Computed values

According to PBE, ordered SnS0.5Te0.5 (space group P4/mmm) has a formation energy of -0.26 eV/atom.
According to PBEsol, La2 Pb1 Pd2 (space group P4/mbm) has a calculated band gap of 0.00 eV.
According to LDA, Ni1 Pt1 (space group P-6m2) (uniaxial [0001] strain of +3.6%) has a net magnetic moment of 0.50 μB/atom. In experiments on unstrained Ni1 Pt1 (disordered, Fm-3m), the saturation moment per atom is 0.25 μB (disordered, vibrating sample magnetometer).
According to LAK, Al9 Cd1 Fe1 Mo1 (space group P-6m2) has a density of states within about 0.4 eV of the Fermi level of 0.366 states/eV per atom.
At the PBE level, As1 Mn1 Sn1 (space group Fddd) shows a largest spin moment on one atom of 2.650 μB.
According to PET-OMat-S (machine-learned potential), Sc3MoN (space group Pm-3m) has a volume of 17.0 Å³/atom.
At the CHGNet 0.3.0 (machine-learned potential) level, Li1 O5 Ti1 W1 (space group Amm2) shows a bulk modulus of 81 GPa.
According to r2SCAN, Mo1 O5 W1 (space group I4mm) has a density of 4.825 g/cm³, a mean distance to the nearest neighbour of 1.870 Å, a lattice constant a of 5.236 Å, a lattice constant c of 9.034 Å and a mean distance from the W site to its 5 nearest neighbours of 1.879 Å.
According to PBEsol, Ag1 Au1 Sn8 (space group C222) has a density of states within about 0.2 eV of the Fermi level of 0.463 states/eV per atom.
According to PET-OMat-S (machine-learned potential), ordered Sn1.25Si0.75C (space group Pm) has a formation energy of 0.59 eV/atom.
According to r2SCAN, ordered AlAs0.5Sb0.5 (space group P3m1) has a mean electron effective mass of 0.13 m_e.
According to LDA, Al1 Ga1 N1 P1 (space group P3m1) has a lattice constant a of 3.455 Å, a lattice constant c of 11.33 Å, a density of 4.018 g/cm³, a mean distance to the nearest neighbour of 2.046 Å, a shortest distance from Ga to its first shell of neighbours of 1.965 Å and a longest distance from Ga to its first shell of neighbours of 2.316 Å.